Computed values

β-NaO3V in Pnma, No. 62 was studied in AMSET (on r2SCAN's bands), where its photodiode electron mobility μn equals 0.8 cm²/(V s) and its mobility μp of holes in the photodiode material equals 0.5 cm²/(V s).